First-principles data

Compound, Symmetry, Theory, Calculated energy band gap [eV]
InAlF6 (indium aluminum fluoride), R-3, hybrid DFT (HSE06), 7.74
RbLaSe2, R-3m, hybrid DFT (HSE06), 3.00
LiAlC (lithium aluminum carbide), P4/nmm, DFT (r2SCAN), 2.90
Y2AlO4I, Pbcm, hybrid DFT (HSE06), 5.00